Simulation summary

amorphous Si3N4 with 4.3 NH2 and 4.3 NH per nm², etch step (*N)SiF3 + HF(g) + HF(g) → *NH + HF(g) + SiF4(g) (HF breaking the last Si-N back bond, with a second HF as the proton's relay; once the site has reacted with 2 HF), starting geometry around one Si atom: Si-F bonds of 1.58, 1.58 and 1.58 Å, Si-N bond of 1.67 Å, in a cell of 1.16 nm² | transition-state theory on HSE06-D3(BJ)//r²SCAN+rVV10 (remark: r2SCAN+rVV10 missed its lab check on barriers; a higher saddle may lie on the way; its edge-sharing tetrahedra may be unusually reactive; one patch of a glass that a learned potential made; one site of one small amorphous model; the products lie above the transition state; the surface is metastable, as it has a lower form) | log10 k_ads→TS (s⁻¹) at 25 °C, adsorbed state as reactant -13.7 | log10 k_ads→TS (s⁻¹) at 250 °C, adsorbed state as reactant -2.8 | log10 k_ads→TS (s⁻¹) at 600 °C, adsorbed state as reactant 3.1
amorphous SiO2 surface with an OH density of 4.1 nm⁻², reaction O-H* + O-SiMe2Cl* → (O)2SiMe2* + HCl (later ligand exchange; following O-H* + SiMe2Cl2 → O-SiMe2Cl* + HCl; the grafted Si is bonded to one O of the surface), 1.45 nm² supercell | transition-state theory on ωB97M-V//r²SCAN+rVV10 (remark: r2SCAN+rVV10 missed its lab check on barriers; one patch of a glass that a learned potential made) | decadic logarithm of the kinetic constant for passing over the barrier, k in s⁻¹, at 100 °C -5.9 | decadic logarithm of the kinetic constant for passing over the barrier, k in s⁻¹, at 200 °C -2.2 | decadic logarithm of the kinetic constant for passing over the barrier, k in s⁻¹, at 300 °C 0.2 | decadic logarithm of the kinetic constant for passing over the barrier, k in s⁻¹, at 400 °C 1.9
2×1-reconstructed Si(001) with all other surface sites terminated by Cl, reaction Si3H8(g) → Si3H7* + H* (dissociative adsorption) at the two atoms of one dimer (bare Si and bare Si), cell area 2.36 nm² | transition-state theory on HSE06-D3(BJ)//r²SCAN+rVV10 with a ωB97M-V cluster correction (remark: r2SCAN+rVV10 missed its lab check on barriers) | log10 surface reaction rate constant (s⁻¹, from the adsorbed state, 800 °C) 10.6 | log10 surface reaction rate constant (s⁻¹, from the adsorbed state, 1000 °C) 10.9